Compound & Symmetry & System & Method & Remark & Result \\
\hline
C12H8AgN5S3 & C2 & - & vdW-DF & - & density of electronic states g(E) within roughly 0.4 eV on either side of the Fermi level 0.083 states/eV per atom \\
YSiGe & P-6m2 & ordering with P-6m2 symmetry, 33% of pairs unlike & PET-OMat-S (machine-learned potential) & - & energy difference ΔE with respect to the P6/mmm ordered configuration 3.824 meV/atom \\
rocksalt germanium(II) selenide & - & - & TM & doubtful: it includes the strain energy of another functional's geometry & energy relative to the Pmma phase -22.51 meV/atom \\
SnPb2Si13 & P-42m & biaxially strained by +2.4% in the (001) plane & SG4 & - & volume 23.1 Å3/atom \\
Rb2MoBr5I & I4mm & - & GGA-PBEsol & - & volume 32.8 Å3/atom \\
HfNbRuNi & P4mm & - & r2SCAN meta-GGA & doubtful & density of electronic states g(E) within roughly 0.2 eV on either side of the Fermi level 0.920 states/eV per atom \\
Mg4CdSnS6 & P2/m & - & MACE-MPA-0 (machine-learned potential) & - & B0 67 GPa \\
SrCaNi8Sn4 & I422 & biaxially strained by +2.4% in the (110) plane & GGA-PBEsol & - & density of electronic states g(E) within roughly 0.4 eV on either side of the Fermi level 0.727 states/eV per atom; strain energy per atom 7.377 meV/atom; mean biaxial stress (tension positive) 3.086 GPa \\
La3Li2Sn2 & Immm & biaxially strained by +1.2% in the (001) plane & r2SCAN meta-GGA & - & volume 30.1 Å3/atom \\
Mn3CoAl4 & P4/mmm & - & GGA-PBEsol & - & volume 12.3 Å3/atom \\
Sr2CaPBi & P4/mmm & - & HSEsol & - & calculated lowest direct bandgap 0.243 eV \\
Pd5AuSn3 & P63/mcm & - & PET-OMAD-S (machine-learned potential) & - & B0 145 GPa \\